Simulation summary

Task: estimate the B3LYP-D4/C-PCM with no outer waters result for the monocation [Ti(C4H5O6)(OH)2(H2O)2]⁺ in water solution (distorted octahedral, singlet, ligand bound by 1 alcohol O and 1 alcohol OH, protonated at carboxyl O ×2 and coordinated alcohol O; ligand, in any protonation state: L-tartrate).
Answer: highest harmonic wavenumber 3812 cm-1

Q: What does LDA give for antipolar orthorhombic (Pbca) HfO2 with Ce on 12.5% of the cation sites (clamped to the polar phase's (111) plane at +2% biaxial strain, in its own lowest orientation, one quasi-random Hf28Ce4O64 cell) (remark: not checked against measurements)?
A: The shortest edge of the pseudocubic cell is 5.068 Å, the middle edge of the pseudocubic cell is 5.096 Å and the longest edge of the pseudocubic cell is 5.252 Å.